Computed values

Compound  Space group  System  experiment  Functional  Result
orthorhombic RuCo2Si2  Fmmm, no. 69  -  -  LDA  average DOS within approximately ±0.4 eV of the Fermi level 1.112 states/eV per atom
magnetite (Fe3O4)  Fd-3m  -3% uniaxial strain along [001]  unstrained Fe3O4 (Fd-3m): ordered moment = 3.82 μB (single crystal, for Fe, 298 K, A (tetrahedral) site, 1.2% Ti, room temperature uncertain)  r2SCAN+rVV10  average DOS within approximately ±0.4 eV of the Fermi level 0.464 states/eV per atom; spin polarization P close to the Fermi level -99.78 %; largest on-site spin moment 3.947 Bohr magnetons; E_strain 3.835 meV/atom; σ (uniaxial, tension positive) -3.683 GPa
orthorhombic ZrY2P3  Fmmm, no. 69  -  -  r²SCAN  average DOS within approximately ±0.4 eV of the Fermi level 0.267 states/eV per atom
Ti4NbVSi4  P4/m  -  -  WC  average DOS within approximately ±0.4 eV of the Fermi level 0.571 states/eV per atom
monoclinic WLuO4  P2/c, no. 13  -  -  PBEsol  average DOS within approximately ±0.4 eV of the Fermi level 0.429 states/eV per atom
tetragonal W3Nb2Mo  P4/mmm, no. 123  -  -  HSE06  average DOS within approximately ±0.4 eV of the Fermi level 0.418 states/eV per atom; largest normal-mode wavenumber at the simulation cell's Brillouin-zone center 273.3 cm^-1
tetragonal Ga2SbSe4  I4/m, no. 87  -  -  LDA  average DOS within approximately ±0.4 eV of the Fermi level 0.387 states/eV per atom
tetragonal Al2RuSc3  P4/mmm, no. 123  -  -  mBEEF  average DOS within approximately ±0.4 eV of the Fermi level 0.352 states/eV per atom
PbGe13  I-4m2  -  -  rSCAN  average DOS within approximately ±0.4 eV of the Fermi level 0.057 states/eV per atom
tetragonal Sn2Ru  I4/mcm, no. 140  -  -  r²SCAN  average DOS within approximately ±0.4 eV of the Fermi level 0.628 states/eV per atom
Sc4BiSb3Se4  I4mm  -  -  SCAN  average DOS within approximately ±0.4 eV of the Fermi level 0.446 states/eV per atom
orthorhombic Sn (elemental tin)  Cmcm, no. 63  -  -  LDA  average DOS within approximately ±0.4 eV of the Fermi level 0.110 states/eV per atom
monoclinic Sc4AsSbPBi  P2/m, no. 10  -  -  HSE06  average DOS within approximately ±0.4 eV of the Fermi level 0.102 states/eV per atom; largest normal-mode wavenumber at the simulation cell's Brillouin-zone center 302.5 cm^-1; mixing enthalpy with respect to P2/m Sc4AsSb2Bi and P2/m Sc4AsP2Bi 75.36 meV/atom
ZrVGe  P4/nmm  -  -  PBEsol  average DOS within approximately ±0.4 eV of the Fermi level 0.503 states/eV per atom; largest normal-mode wavenumber at the simulation cell's Brillouin-zone center 314.7 cm^-1
monoclinic SnGe3S2Se6  Pm, no. 6  -  -  LDA  average DOS within approximately ±0.4 eV of the Fermi level 0.320 states/eV per atom
hexagonal NbHfN2  P-6m2, no. 187  superlattice with a 1 + 1 repeat  -  HSE06  average DOS within approximately ±0.4 eV of the Fermi level 0.282 states/eV per atom